Calculated properties

We ran r2SCAN+rVV10 on a supported Pd_3 cluster on bare TiC(100) (unreacted adsorbed state) (remark: this method missed its lab check) and found that its energy difference between heaped or upright and flat-lying structures (former minus latter) is 1.85 eV.
When one impact of a neutral 25 eV F atom on freely suspended single-layer graphene (incident along the normal, aimed at a point 0.1 Å from the highest C atom, on a line that passes 0.10 Å from C at the top and 1.36 Å from C at the top, slab at 0 K, depths below the host's highest atom, negative above it) is calculated with r2SCAN molecular dynamics (remark: one trajectory, not a mean), the depth coordinate of the projectile at time 0.6 fs is -2.96 Å, the depth coordinate of the projectile at time 4.4 fs is -2.33 Å, the depth coordinate of the projectile at time 8.2 fs is -1.70 Å, the depth coordinate of the projectile at time 12.7 fs is -1.02 Å, the depth coordinate of the projectile at time 13.9 fs is -0.90 Å and the depth coordinate of the projectile at time 34.8 fs is -1.20 Å.
When a single Mn adatom at a close-packed step of V(110) is calculated with r2SCAN+rVV10 (remark: this method missed its lab check on barriers; the program warned about an electronic state; functionals disagree on its spin), the hopping activation energy on the upper side of the step, on the terrace is 0.135 eV, the E_hop for descent over the step (from the upper edge) is 1.005 eV and the interlayer diffusion barrier by the exchange (push-out) mechanism, from the upper step edge is 0.454 eV.
We ran RPBE on a near-interface Ge dangling-bond defect backed by one Ge and two Si at SiO2 on relaxed Si0.5Ge0.5(001) (0.5 Å into the Si0.5Ge0.5 from interface 2, total charge 0, reaction: Ge• + NH3 → Ge-NH2 + H) (remark: one path at one site in one model; the bonds that change differ from those named; the released atom ends up bonded, not free; not checked against measurements) and found that its barrier height for the reverse reaction is 0.27 eV.
We ran HSE06 on r2SCAN+rVV10 geometries on w-ZnO:Be with Be at 8.33% of cation sites ((0001) layer under equibiaxial strain of +1%, one Zn44Be4O48 special quasi-random cell, domain-wall-free polarity inversion through the h-BN-like layered structure) (remark: not checked against measurements) and found that its switching barrier E_b is 224.6 meV per formula unit.
We ran r²SCAN on Be diffusion by exchange with a vacancy in tungsten semicarbide [P-31m, #162] (W-site substitutional–vacancy pair, vacancy also on the W site) and found that its QTAIM charge of Be in the ground-state configuration is 1.63 e, its magnetic moment of Be in the lowest-energy state is 0 Bohr magnetons, its ΔV_rel (ground state) is -8.5 Å^3 and its shortest Be–C interatomic distance in the most stable configuration is 1.91 Å.
We ran DFT-LDA on polar orthorhombic (Pca21) HfO2 with Mg on 3.12% of the cation sites and Nb on 6.25% of the cation sites (0 GPa, Hf29Nb2MgO64 quasirandom supercell, single configuration) (remark: not checked against measurements) and found that its mean high-frequency relative permittivity is 5.26.
We ran LC-ωPBE-D3(BJ)/SMD//B3LYP-D4 on the aqueous cleavage of the Si-O bond of Si(OSiH3)2(OH)-OH (a cluster model of SiO2) by OH⁻ (3 additional explicit water molecules, 1 M etchant, associative mechanism) (remark: this method missed its lab check) and found that its Gibbs free energy of the reactant complex relative to the separated reactants at 25 °C is -8.6 kJ mol⁻¹, its Gibbs free energy of the first transition state (Si-O bond formation and H transfer) relative to the separated reactants at 25 °C is 50.7 kJ mol⁻¹, its ΔG(INT) vs. separated reactants (adduct, 25 °C) is 13.9 kJ mol⁻¹, its ΔG‡ of the second TS (Si–O scission with H transfer, 25 °C) measured from the separated reactants is 49.8 kJ mol⁻¹ and its relative Gibbs energy of the post-reaction complex (25 °C, separated reactants as zero) is -5.7 kJ mol⁻¹.
We ran harmonic transition-state theory on r2SCAN+rVV10//rev-vdW-DF2 on the reaction Al(dmap)(CH3)* → Al(dmap)* + CH3* on Al-terminated Ni2Al3(10-11) (dmap: 1-dimethylamino-2-propoxide) (remark: the same calculation in rev-vdW-DF2 missed its lab check on barriers) and found that its log10 of the rate constant of the forward reaction in s⁻¹ at 200 °C is 5.4, its log10 of the rate constant of the forward reaction in s⁻¹ at 300 °C is 6.6, its log10 of the rate constant of the forward reaction in s⁻¹ at 400 °C is 7.5 and its log10 k_b (s⁻¹ per site, unit coverages) at 300 °C is 5.8.
When the band of the O-H stretch of OH bonded to Ge (one mode per cell) at the reacting site after the step Ge-O-H* + HfCl4 → Ge-O-HfCl3* + HCl (earlier: GeCl4 binds at O-H and loses Cl as HCl, then H2O replaces the grafted group's Cl with OH, releasing HCl (three times)) on α-cristobalite SiO2(101) slab bearing 4.9 single silanols (≡Si-OH) per square nanometer of surface (1.6 nm² surface cell) is calculated with rev-vdW-DF2 (remark: such values missed their lab check in r2SCAN+rVV10; the product may have lower forms), the wave number (harmonic) is 3604 1/cm.
When [Pd(C2H8N2)2]²⁺ in aqueous solution (square planar, singlet, ligand bound by 4 amine N; ligand, in any protonation state: ethylenediamine) is calculated with ωB97M-V/SMD//B3LYP-D4 with no outer waters, the Pd–ligand Wiberg bond order (amine N donor) is 0.38.
When the transition state of the gas-phase protolysis SiH(N(CH3)2)3 + PH3 → CH3N(CH3)SiH(PH2)N(CH3)CH3 + HN(CH3)2 (on the singlet potential energy surface) is calculated with ωB97X-D3(BJ), the d(Si–N) of the breaking bond is 1.88 Å, the Mayer bond order of the breaking Si–N bond is 0.71, the d(H–P) of the breaking bond is 2.20 Å, the Mayer bond order of the breaking H–P bond is 0.34, the distance between the Si and P atoms of the bond being made is 3.01 Å and the forming-bond Si-P Mayer BO is 0.42.
We ran r2SCAN on r2SCAN+rVV10 geometries on an N atom (in C12H29N3Ta; bonded to C and Ta, and to Hf of the surface) of the adsorbed product of the step O-H* + Ta(NtBu)(NEt2)3 → O-Ta(NtBu)(NEt2)2* + HNEt2 on OH-terminated m-HfO2(-111) (terminal OH: 2.3 nm⁻², bridging OH: 2.3 nm⁻²) (at a coverage of 0.76/nm²) (remark: the product may have lower forms) and found that its Q_Bader of N (ground state) is -1.37 e, its atoms-in-molecules (AIM) charge on N with the core vacancy present and its charge counted is -1.22 e and its Bader electrons gained by the adsorbate upon core-hole creation (overestimates the charge transfer) is 0.30.
When the reaction Zr(NMe2)3* + F* → ZrF(NMe2)3(g) at the added Zr atom (originally bonded to 6 F) on β-ZrF4(100) with one extra ZrF4 unit (1.54 nm² supercell) is calculated with RPBE//r2SCAN+rVV10 (remark: not checked against measurements), the E_des of the etch product is 0.05 eV.
When MgZnO2 (space group 26, Pmc2₁) with an Mo concentration of 6.6×10²⁰ cm⁻³ on Mg sites (3.12% of them) (ordered alloy, periodic array of neutral dopants, at the undoped r2SCAN lattice, a competing form, site symmetry m) is calculated with r²SCAN (remark: not checked against measurements), the energy relative to the lowest-energy form with site symmetry 1 is 0.24 eV, the ⟨d_NN⟩ around Mo is 2.099 Å, the smallest first-neighbour distance around molybdenum is 2.045 Å, the maximum Mo–ligand bond length is 2.252 Å, the Mo offset from the regular lattice position is 0.31 Å and the net magnetic moment per dopant is 3.54 Bohr magnetons.
When the aqueous cleavage of the Si-Si bond of SiHF-Si on an edge of a ten-atom silicon cage capped with H, as on a (100) face (a cluster model of silicon), by water (helped by NH3) (3 additional explicit water molecules, 1 M etchant, associative mechanism) is calculated with r2SCAN-D4/SMD//B3LYP-D4 (remark: this method missed its lab check), the largest free energy barrier at 25 °C measured from the reactants or any preceding minimum is 27.9 kJ mol⁻¹ and the base-10 logarithm of the per-bond Eyring rate in s⁻¹ at 25 °C and an etchant concentration of 1 mol L⁻¹ is 7.9.
When H_i in the interface region of Al2O3 on In-terminated InP(001) (4.4 Å into the amorphous Al2O3 from interface 1, the upper cation-terminated (001) face of InP against Al2O3, bonded to 1 O at charge +1, bonded to 2 Al at charge -1) is calculated with HSE (remark: one site in one model), the total spin moment in charge state -1 is 0.00 Bohr magnetons, the d_min of the H atom (bond to Al, q = -1) is 1.792 Å and the IAO charge of the H atom, charge state -1 is -0.27 e.
When IrO2 on Ir(100) is calculated with detailed balance with unit sticking on RPBE//rev-vdW-DF2 (remark: the same calculation in rev-vdW-DF2 missed its lab check on binding energies), the log10 of the rate constant for desorption in s⁻¹ at 200 °C is -21.2, the log10 of the rate constant for desorption in s⁻¹ at 300 °C is -14.4 and the log10 of the rate constant for desorption in s⁻¹ at 400 °C is -9.6.
When an O atom (neighbours Ga at 1.91 Å (which has 5 O), Zn at 2.07 Å (4 O), Zn at 2.08 Å (5 O), In at 2.31 Å (6 O), In at 2.43 Å (6 O)) in amorphous In-Ga-Zn-O (In:Ga:Zn = 2:1:3) (defect-free cell from quench 6, reconstructed into a lower-energy geometry, 1 eV spectral smearing, energy scale anchored to the experimental peak of ZnO) is calculated with r2SCAN with a full core hole (remark: such values missed their lab check; a learned potential made the glass), the O K-edge absorption onset at a cross section of 0.25 Mb is 531.83 eV, the spectral centroid E_c of the oxygen K-edge absorption in the range 528 to 548 eV is 538.83 eV, the energy of the 1st of 4 peaks in the oxygen K-edge X-ray absorption spectrum is 533.2 eV, the O K-edge photoabsorption peak location (no. 2 of 4) is 536.3 eV, the energy of the 3rd of 4 peaks in the O K-edge XAS spectrum is 538.2 eV and the O K-edge NEXAFS peak position (4th of 4) is 541.1 eV.
When the aqueous equilibrium [TaO(OH)3(H2O)2] + C6H13NO4 ⇌ [Ta(C6H10NO4)(OH)2(H2O)] + 3 H2O (ligand, in any protonation state: bicinate) is calculated with ωB97M-V/SMD//B3LYP-D4 with no outer waters (remark: not checked against measurements, and ωB97M-V/SMD's mean absolute error on binding constants is 9.3 log units), the logarithm of the equilibrium constant (log_10 K) at 25 °C is 11.4 and the standard Gibbs energy of reaction (Δ_rG°) at 25 °C is -65.1 kJ mol⁻¹.
We ran ωB97M-V/C-PCM//B3LYP-D4 on the aqueous cleavage of the Mo-O bond of MoO2(OH)-OMoO2OH (a cluster model of MoO3) by F⁻ (6 further explicit waters, etchant at 1 mol/L, a path on which the metal first binds the new group) (remark: this method missed its lab check; rough, as its top isn't a saddle; the metal has fewer neighbors than in many solids, so may react far more easily than its film; the metal may hold too few waters; ωB97M-V's barriers on metals are below measured ones; forms with a further bridge, which can be much lower, were left out) and found that its largest free energy barrier at 25 °C measured from the reactants or any preceding minimum is 58.3 kJ mol⁻¹ and its base-10 logarithm of the per-bond Eyring rate in s⁻¹ at 25 °C and an etchant concentration of 1 mol L⁻¹ is 2.6.
When a Si vacancy near the interface of pseudomorphic Si0.5Ge0.5 on Si(001) (7.5 Å into the Si from interface 1, at a site bonded to 4 Si) is calculated with HSE (remark: one site in one model; this method missed its lab check), the one third of the trace of the 29Si hyperfine tensor A, atom with the most spin, charge state -1 is -363.4 MHz.
When gaseous MgF2 (name: magnesium difluoride) is calculated with binary-encounter-Bethe (BEB) theory on G0W0 levels//ωB97X-D3(BJ) (remark: not checked against measurements), the total electron-impact ionization cross section at 200 eV is 4.22 Å², the total electron-impact ionization cross section at 500 eV is 2.72 Å² and the total electron-impact ionization cross section at 1000 eV is 1.71 Å².
We ran transition-state theory on r2SCAN+rVV10 on an isolated Mo adatom at the A-type step (square microfacet) of Au(111) (remark: this method missed its lab check on barriers; the adatom is metastable, as it's lower once it enters or rearranges the surface; only a scale, as the barrier is under 3 kT) and found that its terrace hopping rate per path at 25 °C is 7.2e+10 s⁻¹, its terrace hopping rate per path at 100 °C is 1.3e+11 s⁻¹, its terrace hopping rate per path at 250 °C is 2.5e+11 s⁻¹ and its terrace hopping rate per path at 400 °C is 3.7e+11 s⁻¹.
We ran r2SCAN-D4//ωB97X-D3(BJ) on the product-side complex on the gas-phase ligand-exchange pathway from Mo(CH3)F5 + Al(CH3)3 to Mo(CH3)2F4 + Al(CH3)2F (multiplicity = 1) (remark: not checked against measurements) and found that its ΔH(298 K) relative to separated reactants is -220.3 kJ mol⁻¹.
When the gas-phase abstraction Pt(CH3)3Cp + CH3 → Pt(CH2)(CH3)2Cp + CH4 is calculated with ωB97X-D3(BJ), the charge on Pt in the first product from Hirshfeld population analysis is 0.50 e, the r(C–H) for the bond formed in the second product is 1.10 Å, the Mayer bond order (MBO) of the newly formed C–H bond in the second product is 1.00 and the Hirshfeld charge on C in the second product is -0.17 e.
When Sn on C's site in WC [P-6m2] (rich limits set by the pure elements or spontaneous vacancies, ignoring other compounds) is calculated with r²SCAN (remark: not checked against measurements), the dissolution energy of Sn from bulk Sn (W-rich) is 9.51 eV and the dissolution energy of Sn from bulk Sn (C-rich) is 9.97 eV.
We ran r²SCAN on a Zn atom (bonded to 4 O; 3.99 Å from the defect) at interstitial H (charge -1; as H on metal; nearest metals Zn at 1.7 Å, Ga at 1.7 Å, Ga at 3.2 Å, Ga at 3.3 Å and Ga at 3.4 Å) in amorphous Ga-Zn oxide (Ga:Zn = 2:1) (remark: such values missed their lab check; a learned potential made the glass; usually not the lowest form at this charge; includes a lasting rearrangement of the glass) and found that its electric quadrupole interaction constant C_Q(⁶⁷Zn) is 20.9 MHz and its asymmetry parameter of the nuclear quadrupole interaction is 0.73.
We ran r²SCAN on Zn2SnO4 (P4122) with 25% Sb substitution for Sn (3.1×10²¹ cm⁻³) (regularly spaced neutral dopants, constrained to the pristine r2SCAN cell, no SO coupling) (remark: the same calculation in HSE06 missed its lab check) and found that its calculated bandgap shift of the undoped host with the same number of added electrons and a uniform compensating background is -0.042 eV, its absorption-edge blueshift for the pristine host with as many added electrons and a uniform compensating background is 1.892 eV, its electron optical effective mass (undoped host, same electron concentration, jellium background) is 0.585 m_e and its unscreened plasma frequency of the undoped host with the same number of electrons in a jellium background is 2.70 eV.
We ran r²SCAN on a S–S defect pair (S_N–S_N) in aluminum nitride (net charge 0 e) (remark: such values missed their lab check) and found that its initial-state N 1s core-level shift ΔE_B with respect to the perfect crystal for the atom at 2.8 Å from the defect centre is 0.23 eV, its initial-state N 1s core-level shift ΔE_B with respect to the perfect crystal for the atom at 2.9 Å from the defect centre is -0.59 eV, its initial-state N 1s core-level shift ΔE_B with respect to the perfect crystal for the atom at 3.5 Å from the defect centre is -0.05 eV, its initial-state N 1s core-level binding-energy shift relative to the perfect crystal (single atom 4.1 Å from the defect center, lower value of the 2 inequivalent sites at that distance) is -0.09 eV, its N 1s BE(defective) − BE(pristine), initial state only, single atom, higher-valued of 2 kinds of site at 4.1 Å from the defect centre is 0.10 eV and its initial-state N 1s core-level shift ΔE_B with respect to the perfect crystal for the atom at 4.3 Å from the defect centre is -0.68 eV.
When the decomposition of adsorbed Ni(CH3N(CH3)CH2CHN(CH3)CH3)Cl2 to adsorbed NiCl2 and CH3N(CH3)CH2CHN(CH3)CH3 species on the Al/Ni-terminated (110) surface of NiAl is calculated with optB88-vdW//rev-vdW-DF2 (remark: the same calculation in rev-vdW-DF2 missed its lab check), the activation energy from the adsorbed reactant is 0.33 eV.
When the reaction Ru(Me-amd)2(CO)2* → Ru(Me-amd)(CO)2* + Me-amd* on Al-terminated RuAl(100) precovered with 22.3 Ru per nm² (1.61 nm² cell, Me-amd: N,N'-dimethylacetamidinate) is calculated with harmonic transition-state theory on r2SCAN+rVV10//rev-vdW-DF2 (remark: the same calculation in rev-vdW-DF2 missed its lab check on clean surfaces' barriers; may include the slab's own magnetism; an adsorbed state may be short-lived; the surface itself rearranges; the layer rearranges into a higher form than its reference, and a lower one may exist; the search may have missed a lower arrangement of the layer; no saddle, as the path falls straight to the products; may be too fast, as any rise to the separated fragments isn't counted), the log10 of the rate constant of the forward reaction in s⁻¹ at 200 °C is 11.5, the log10 of the rate constant of the forward reaction in s⁻¹ at 300 °C is 11.8 and the log10 of the rate constant of the forward reaction in s⁻¹ at 400 °C is 12.1.